Calculated properties

compound  symmetry  case  theory  remark  isotropic part of the ³⁵Cl hyperfine interaction [MHz]  b(³⁵Cl) (with A∥ = a + 2b) [MHz]
4H-SiC  P63mc  Cl on C's site next to Ti on Si's site, 4H polytype, charge +2, spin 1/2, on the quasi-cubic site of C and the quasi-cubic site of Si, about Cs symmetry, nucleus: Cl with 3 Si at 2.28 to 2.31 Å and 1 Ti at 2.42 Å, part of the defect, 2.42 Å from the atom with the most spin  DD-PBE0 on HSE06 geometries  rough, as it's sensitive to the k-mesh; the isotropic part lacks core polarization  -6.63  -0.35
monoclinic zirconium oxide  P21/c  Cl_O-H_i associate, charge -1, spin 1/2, on the O site with 3 Zr at a mean 2.09 Å, about C1 symmetry, nucleus: Cl with 1 H at 2.42 Å, 4 Zr at 2.44 to 2.85 Å and 3 O at 2.55 to 2.77 Å, part of the defect, 2.47 Å from the atom with the most spin  DD-PBE0 on HSE06 geometries  the isotropic part lacks core polarization  -3.86  -0.62